According to LDA, BiY (space group Pm-3m) (on the lattice of ScBi) (remark: doubtful) has a ⟨v$_{F}$⟩ of 3.684 10⁵ m/s.

At the LDA level, TaFeTe2 (space group P3m1) (spins 120° spiral) shows a mean density of states in a window of roughly ±0.4 eV centred on E$_{F}$ of 0.816 states/eV per atom and a highest spin moment of any atom of 0.589 μ_B.

According to HSE06, InSiO$_{3}$ (space group P-31m) has a mean atomic volume of 13.5 A^3/atom.

At the r²SCAN level, tetragonal WCaO$_{4}$ (+2% biaxial strain in the (100) plane) shows a hole conductivity effective mass (directional harmonic mean) of 2.163 m_0, an elastic strain energy of 3.810 meV per atom and a half-trace of the in-plane stress tensor (compression negative) of 2.593 GPa.

At the rSCAN level, Ag2CuSn (space group Fm-3m) (at 4 GPa) shows a mean density of states in a window of roughly ±0.2 eV centred on E$_{F}$ of 0.215 states/eV per atom and a ⟨v$_{F}$⟩ of 12.38 10⁵ m/s.

At the GGA-PBEsol level, Pt$_{4}$Zr$_{3}$P$_{4}$ (space group I-42m) shows a Debye temperature (elastic) of 258.0 K.

At the MS-PBEl level, SnCl$_{2}$F (space group I4/mmm) shows a mean atomic volume of 30.5 A^3/atom.

According to B3PW91, Rb2TlCl5 (space group I4mm) (on the lattice of Cs2TlCl5) has a calculated band-gap energy of 3.94 eV.

According to r²SCAN, ordered Ta$_{0.25}$Nb$_{0.75}$Ni$_{2}$ (space group P3m1) has an a-axis lattice constant of 4.760 angstrom, a unit-cell parameter c of 7.743 angstrom, a density ρ of 10.16 g/cm3, a mean NN distance of 2.484 angstrom, a shortest center-to-vertex distance in the Ta coordination polyhedron of 2.740 angstrom and a distance from tantalum to the furthest atom in its first coordination sphere of 3.006 angstrom.

At the r2SCAN+rVV10 level, Fe6C3N2 (space group R-3m) shows a mean density of states in a window of roughly ±0.4 eV centred on E$_{F}$ of 0.792 states/eV per atom.

At the HSEsol level, Ta3Si (space group I-4) shows a mean density of states in a window of roughly ±0.4 eV centred on E$_{F}$ of 0.461 states/eV per atom.

At the GGA-PBEsol level, Mn$_{2}$Ti$_{7}$ (space group C2/m) (+1.6% biaxial strain in the (001) plane, other dimensions held) shows a mean density of states in a window of roughly ±0.2 eV centred on E$_{F}$ of 1.070 states/eV per atom, an elastic strain energy of 7.264 meV per atom and a half-trace of the in-plane stress tensor (compression negative) of 4.954 GPa.